{"formula": "CoGaY(101)", "sg": "Pnma", "xc": "RPBE", "remark": "on (101), next to Co and Y", "RPBE activation energy for N2 dissociation from the gas phase [eV]": 0.07, "RPBE activation energy for N2* dissociation [eV]": 1.16, "RPBE transition-state energy for N2 dissociation [eV]": 0.07, "E_ads(dissociated N2, adjacent fragments, RPBE) [eV]": -1.23}